r²SCAN predicts that a (100) slab of lithium barium molybdenum oxide Li2BaMo2O8 [C2/c, monoclinic] has an ionisation energy of 7.32 eV.